{"formula": "rhombohedral Na2In3ZrTe6", "sg": "R-3m", "xc": "r2SCAN+rVV10", "elastic shear modulus [GPa]": 21, "Young's modulus [GPa]": 54}